DFT results

[TASK] interstitial hydrogen close to the interface between Al2O3 and Al0.25Ga0.75N(0001), in a-Al2O3, 3.8 Å from interface 1 with the Ga face (0001) of Al0.25Ga0.75N, relaxed with 1 O bond(s) at charge +1 and 2 Al bond(s) at charge -1 (remark: one site in one model; shallow levels aren't counted; its depth differs with its charge): q(EF = E_VBM), Al0.25Ga0.75N = 1 e, stable charge q at the Al0.25Ga0.75N conduction-band edge Fermi level position = -1 e